Computed values

formula	theory	remark	result
BiOI(001) (P4/nmm) covered by BaTiO3(100) (P4mm)	r²SCAN+rVV10	-	work of separation 0.416 J/m^2; shortest interfacial contact distance 3.15 Å; interfacial dipole 0.842 eV
TiN(100) (Fm-3m) covered by LaSe(100) (Fm-3m)	r²SCAN+rVV10	-	work of separation 1.19 J/m^2; shortest interfacial contact distance 2.65 Å; ΔΦ (LaSe relative to TiN) -0.417 eV
Pnma BaBr2(101) on I41/amd CaCrO4(110)	r²SCAN+rVV10	-	work of separation 0.432 J/m^2; shortest interfacial contact distance 2.60 Å; interfacial dipole 0.627 eV
Tm2O2S(0001) (P-3m1) covered by Sc2C(0001) (P-3m1)	r²SCAN+rVV10	this method failed a lab check: work of separation	work of separation 0.988 J/m^2
In2Si2O7(110) (C2/m) covered by Pd(110) (Fm-3m)	r²SCAN+rVV10	this method failed a lab check: work of separation	work of separation 1.59 J/m^2
Cu(100) (Fm-3m) covered by CoSn(10-10) (P6/mmm), coincidence cell 3	r²SCAN+rVV10	-	work of separation 2.99 J/m^2; shortest interfacial contact distance 2.41 Å; ΔΦ (CoSn relative to Cu) -0.199 eV
Fm-3m TmN(100) on P63mc ZnO(10-10)	r²SCAN+rVV10	-	work of separation 1.70 J/m^2; shortest interfacial contact distance 2.05 Å; interfacial dipole -1.11 eV
BaTe(100) (Fm-3m) covered by CsCuO(100) (Cmcm)	r²SCAN+rVV10	-	work of separation 0.504 J/m^2; shortest interfacial contact distance 2.42 Å; interfacial dipole -0.935 eV
BaSe3(101) (P-42_1m) covered by FePt(100) (P4/mmm)	r²SCAN+rVV10	this method failed a lab check: work of separation	work of separation 1.66 J/m^2
CdAs2O6(10-10) (P-31m) covered by Bi2Se3(0001) (R-3m)	r²SCAN+rVV10	-	work of separation 0.269 J/m^2; shortest interfacial contact distance 3.18 Å; interfacial dipole -1.13 eV
TiC(100) (Fm-3m) covered by Pd7Se2(10-1) (P2_1/c)	r²SCAN+rVV10	-	work of separation 2.49 J/m^2; shortest interfacial contact distance 2.03 Å; ΔΦ (Pd7Se2 relative to TiC) 0.396 eV
InGaAs2(112) (P-4m2) [zincblende (110)] covered by ZnSe(110) (F-43m)	r²SCAN+rVV10	-	work of separation 1.24 J/m^2; shortest interfacial contact distance 2.42 Å; interfacial dipole 0.148 eV
Ag2BaS2(0001) (P-3m1) covered by NdZn(111) (Pm-3m)	r²SCAN+rVV10	this method failed a lab check: work of separation	work of separation 2.76 J/m^2
K2SO4(010) (Pnma) covered by ZrO2(110) (Pca2_1)	r²SCAN+rVV10	-	work of separation 1.02 J/m^2; shortest interfacial contact distance 2.23 Å; interfacial dipole 0.757 eV
P-3m1 Ti2O(01-11) on I-42d ZnSnAs2(110)	r²SCAN+rVV10	this method failed a lab check: work of separation	work of separation 1.90 J/m^2
W(110) (Im-3m) covered by TiRu(110) (Pm-3m)	r²SCAN+rVV10	-	work of separation 6.48 J/m^2; shortest interfacial contact distance 2.67 Å; ΔΦ (TiRu relative to W) -0.483 eV
ZnFe2O4(100) (Fd-3m) covered by PtAs2(100) (Pa-3)	r²SCAN+rVV10	-	work of separation 1.80 J/m^2; shortest interfacial contact distance 1.80 Å; interfacial dipole -1.60 eV
Mo2N(001) (I4_1/amd) covered by Cu2GeTe3(010) (Imm2)	r²SCAN+rVV10	-	work of separation 1.59 J/m^2; shortest interfacial contact distance 1.97 Å; ΔΦ (Cu2GeTe3 relative to Mo2N) 0.850 eV
LaZn(110) (Pm-3m) covered by Ti2AlN(0001) (P6_3/mmc), coincidence cell 2	r²SCAN+rVV10	-	work of separation 2.90 J/m^2; shortest interfacial contact distance 2.61 Å; ΔΦ (Ti2AlN relative to LaZn) 1.77 eV
CaZnF4(101) (I4_1/a) covered by LaCuO2(01-12) (R-3m)	r²SCAN+rVV10	-	work of separation 1.11 J/m^2; shortest interfacial contact distance 1.89 Å; interfacial dipole -0.629 eV
Pt(111)/Li2O(110) stack	r²SCAN+rVV10	this method failed a lab check: a work of adhesion's change between two substrates	work of separation 1.29 J/m^2; W_adh (upper limit 2 × metal surface energy) 1.29 J/m^2; contact angle (CA) 113 °
Na2Te(110) (Fm-3m) covered by MgGeN2(010) (Pna2_1)	r²SCAN+rVV10	-	work of separation 0.559 J/m^2; shortest interfacial contact distance 2.44 Å; interfacial dipole 0.0945 eV
BaHfN2(001) (P4/nmm) covered by InGaP2(100) (P-4m2) [zincblende (110)]	r²SCAN+rVV10	-	work of separation 0.590 J/m^2; shortest interfacial contact distance 2.24 Å; interfacial dipole 2.10 eV
SbI3(0001) (R-3) covered by RbLaSe2(0001) (R-3m)	r²SCAN+rVV10	-	work of separation 0.215 J/m^2; shortest interfacial contact distance 3.75 Å; interfacial dipole -1.92 eV
IrO2(100) (P4_2/mnm) covered by In(001) (I4/mmm), coincidence cell 3	r²SCAN+rVV10	-	work of separation 2.37 J/m^2; shortest interfacial contact distance 2.04 Å; ΔΦ (In relative to IrO2) -2.07 eV
P-6m2 MoP(10-11) on P6/mmm LaGa2(10-11)	r²SCAN+rVV10	-	work of separation 2.52 J/m^2; shortest interfacial contact distance 2.45 Å; ΔΦ (MoP relative to LaGa2) 0.564 eV
LaSeF(10-10) (P6_3/mmc) covered by Sr2NBr(10-14) (R-3m)	r²SCAN+rVV10	-	work of separation 0.743 J/m^2; shortest interfacial contact distance 2.32 Å; interfacial dipole -0.853 eV
Pm-3m MgPd(111) on P-6m2 TaN(10-11)	r²SCAN+rVV10	-	work of separation 3.48 J/m^2; shortest interfacial contact distance 2.30 Å; ΔΦ (MgPd relative to TaN) 0.118 eV
Cu2GeS3(010) (Cc) covered by TbHg(110) (Pm-3m)	r²SCAN+rVV10	this method failed a lab check: work of separation	work of separation 2.25 J/m^2
P4/mmm MnAl(001) on P63/mmc Ru(0001), fit 3	r²SCAN+rVV10	-	work of separation 4.35 J/m^2; shortest interfacial contact distance 2.42 Å
CaZn2As2(0001) (P-3m1) covered by GeTe(111) (Fm-3m)	r²SCAN+rVV10	-	work of separation 0.606 J/m^2; shortest interfacial contact distance 2.47 Å; interfacial dipole -0.360 eV
I4/mmm In(101) on Fm-3m PaAs(100)	r²SCAN+rVV10	-	work of separation 1.32 J/m^2; shortest interfacial contact distance 3.12 Å; ΔΦ (In relative to PaAs) 0.616 eV